Calculated properties

Calculations on a complex of a Ga dopant on a Sn site and a Sb dopant on a Sn site in rutile tin dioxide (charge +1, spin 1/2, about Cs symmetry, nucleus: Sn with 6 O at 2.05 to 2.09 Å, 4.72 Å from the atom with the most spin, mean of 2 alike) with HSE06 hybrid DFT (remark: the isotropic part lacks core polarization) yield a smallest-magnitude ¹¹⁹Sn A-tensor principal component of 16.6 MHz, a ¹¹⁹Sn HFC tensor principal value (second largest in magnitude) of 19.8 MHz and a largest-magnitude ¹¹⁹Sn A-tensor principal component of 19.9 MHz.